DFT results

compound, case, theory, remark, result
P impurity at the (213̄1) twin boundary of hcp Ru, "minimum-energy interstitial configuration, one solute per 0.93 nm²", r2SCAN, this method missed its lab check, segregation energy ΔE_seg from a bulk Ru substitutional site (negative if bound) -2.00 eV
amorphous HfO₂ with 6.7×10¹⁴ OH/cm², "reaction [C6H6N]* + MoO2Cl2 → Cl* + [C6H6N]MoO2Cl at a full inhibitor layer of aniline (bound by aniline + OH* → C6H6N* + H2O; 4.2 per nm²), 1.19 nm² supercell", rev-vdW-DF2//r²SCAN+rVV10, not checked against measurements; one patch of a glass that a learned potential made, energy of the separated products relative to the separated reactants -0.26 eV
the aqueous cleavage of the Si-N bond of Si(NH2)3-NHSiH3 (a cluster model of silicon nitride) by HF2⁻ with NH4⁺, "3 further explicit waters, etchant at 1 mol/L, its parts already together, associative path", LC-ωPBE-D3(BJ)/SMD//B3LYP-D4, "this method missed its lab check; the change with temperature is unreliable; probably overstates the barrier, as another protonated group would leave first; ωB97M-V's Si-N barriers are far below those from measured etch rates", log10(k_Eyring/s⁻¹) per bond at 80 °C with 1 mol/L pre-associated etchant 6.7
gas-phase reaction Mo(CF3)F5 → MoF5 + CF3, -, ωB97M-V//PBE0-D3(BJ), -, bond dissociation enthalpy (BDE) at 298 K 82.0 kJ/mol; Gibbs free energy of reaction at 298 K and 1 bar 22 kJ/mol; Gibbs free energy of reaction at 500 K and 1 bar -18 kJ/mol; Gibbs free energy of reaction at 700 K and 1 bar -57 kJ/mol
gas-phase dissociative electron attachment e⁻ + In(allyl)Me → InMe⁻ + allyl, -, r²SCAN-D4//ωB97X-D3(BJ), not checked against measurements, 0 K thermochemical threshold energy 0.21 eV
gas-phase reaction SiH3N(C(CH3)(NCH3))(CH3) → HMe-amd + SiH2, "HMe-amd: N,N'-dimethylacetamidine", r²SCAN-D4//PBE0-D3(BJ), not checked against measurements, enthalpy change for the reaction at 298 K 290.1 kJ/mol
SiMe3(NHSiMe3) adsorbed on bare Ta(110), molecularly adsorbed at 0.81 per nm², r²SCAN+rVV10, this method missed its lab check, E_ad (negative values indicate attraction to the surface) -0.89 eV
amorphous In-Ga-Zn-O (In:Ga:Zn = 1:1:4), "O atom (bonded to 1 Ga and 3 Zn; 3.81 Å from the defect) at an O vacancy holding one H (charge -1; as H on metal; the missing O was bonded to 4 Zn; nearest metals Zn at 1.9 Å, Zn at 2.1 Å, Zn at 2.1 Å, Zn at 2.8 Å and Zn at 3.0 Å)", HSE06 on r²SCAN geometries, "such values missed their lab check; a learned potential made the glass; it may ionize in a larger cell; metals trap two of the electrons, and in HSE06 such forms are almost never as stable as charge +1", ¹⁷O quadrupole coupling C_Q (eQV_zz/h) -1.54 MHz
"Ti-substituted R3m InGaZnO₄ (Zn-site fraction 6.25%, dopant density 7.7×10²⁰ cm⁻³)", "host crystal with unmixed Ga and Zn layers at its undoped r2SCAN lattice constants, regularly spaced neutral dopants, without spin-orbit effects", r2SCAN, the same calculation in HSE06 missed its lab check, electron effective mass from the plasma frequency 0.528 mₑ; bare plasma frequency ω_p 2.00 eV
elementary step Al(C₂H₅)₂Cl* → Al(C₂H₅)Cl* + C₂H₅* on RhAl(110) with mixed Al/Rh termination, -, RPBE//rev-vdW-DF2, this method puts whole depositions too far uphill, "reaction energy E_rxn, non-interacting separate adsorbates -0.26 eV"
amorphous In-Ga-Zn-O (In:Ga:Zn = 4:1:1), "O atom (bonded to 1 In, 1 Ga and 2 Zn; 2.56 Å from the defect) at an O vacancy (charge 0; the missing O was bonded to 3 In and 1 Zn; nearest metals In at 1.9 Å, In at 2.0 Å, In at 2.4 Å, Zn at 2.7 Å and Ga at 3.6 Å)", r2SCAN, not checked against measurements; a learned potential made the glass; it may ionize in a larger cell; with the core hole its sign may differ, "initial-state contribution to the O 1s binding energy shift from the average over O atoms in the defect-free film -0.01 eV; ΔE_B(O 1s, initial state) with respect to the same site in the defect-free cell 0.32 eV"
amorphous Al2O3 with 7.2 OH per nm², "reaction Mo(CO)6 → Mo(CO)5* + CO at a full inhibitor layer of 1,3-dimethylimidazol-2-ylidene (bound by IMe → IMe*; 0.9 per nm²), 1.11 nm² cell", optB88-vdW//r²SCAN+rVV10, not checked against measurements; one patch of a glass that a learned potential made; the slab has a lower form, "transition-state level, with the zero of energy at the separated reactants 0.03 eV; E_TS − E_IS, with the adsorbed state as initial state (IS) 1.03 eV; reaction energy to the adsorbed products, relative to the separated reactants -0.57 eV; energy of the separated products relative to the separated reactants -0.31 eV"